Calculated properties

compound; case; theory; remark; intensity-weighted harmonic frequency ΣI_iω_i/ΣI_i [cm⁻¹]
amorphous SiO₂ surface with 4.1 OH groups per nm²; band of the C-C stretch of CH bonded to two C and Hf (2 modes per cell) at the reacting site after the step O-H* + (O)2Hf(C5H5)(NMe2)* → (O)3Hf(C5H5)* + HNMe2 (earlier: HfCp(NMe2)3 binds at O-H and loses NMe2 as HNMe2, then the grafted group loses NMe2 as HNMe2 to another O-H), 1.5 nm² supercell; PBEsol; "such values missed their lab check in r2SCAN+rVV10; one small patch, and a learned potential made the glass; the product may have lower forms"; 1373